First-principles data

## tetragonal HgIn$_{2}$SnP$_{4}$ (space group No. 111)
DFT-PBEsol results
magnetic moment: 0.00 μB/atom